First-principles data

Q: What does RPBE ΔSCF on r2SCAN+rVV10 geometries give for a surface Pt atom (bonded to 9 Pt, and to Si of the adsorbate; 0.1 Å above the adsorbate-free surface's top heavy atom; one of 2 alike) beside reacted SiH3(NiPr2) (split into C6H14NSi (on Pt) and 3 × H (on Pt)) on adsorbate-free Pt (111) facet (at a coverage of 0.94/nm²) (remark: its lab check passed, but had no case like this; other products may be lower)?
A: The BE(Pt 4f7/2) relative to the Fermi edge with single-line experimental calibration is 71.31 eV and the ΔBE(Pt 4f7/2) vs. the substrate peak is 0.25 eV.